[r2SCAN+rVV10] Cs2PdH2 (I4/mmm, #139): in-plane (ab) hole effective mass = 1.4 m_e, m_h* along c = 40 m_e
[r2SCAN shifted to the HSE06 gap] Cs3ReO5 (Cmcm, #63): refractive index n along [100] at λ = 589 nm = 2.05, real part of the refractive index for E ∥ b at 589 nm = 1.85, n_c(589 nm) = 1.88